monoclinic TiTe3 (titanium tritelluride) (#11) by SCAN+rVV10 (remark: doubtful: it includes the strain energy of another functional's geometry) → formation energy from the elements -0.55 eV/atom
Cr2RhN (R3m) by r2SCAN+rVV10 → formation energy from the elements -0.24 eV/atom
hexagonal CoAl6Si2 (#189) by PBEsol → formation energy from the elements -0.19 eV/atom
Lu3InO6 (R-3) by MACE-MPA-0 (machine-learned potential) → formation energy from the elements -3.31 eV/atom
InGa4AsSb4 (R3m) by PET-OMat-S (machine-learned potential) → formation energy from the elements -0.14 eV/atom
tetragonal ordered Ba0.5Ca0.5Te2 (#125) by HSE06 → formation energy from the elements -1.29 eV/atom
trigonal Hf2ZrS3Se3 (#157), sheet, 1-layer slab by MACE-MPA-0+D3(BJ) (machine-learned potential) → formation energy from the elements -1.42 eV/atom
monoclinic CaMgCu (#14) by HSE06 (remark: doubtful: it includes the strain energy of another functional's geometry) → formation energy from the elements -0.11 eV/atom
Pd3Au3Ag (P63/m) by r2SCAN+SOC (remark: doubtful: it includes the strain energy of another functional's geometry) → formation energy from the elements -0.09 eV/atom
cubic CaSn3Se4 (#221) by HSE06 → formation energy from the elements -0.85 eV/atom
Ca6HfSe5S3 (Fmm2) by r²SCAN → formation energy from the elements -2.22 eV/atom
NbSn2S4Se2 (C2/m) by r2SCAN+D3(BJ) → formation energy from the elements -0.68 eV/atom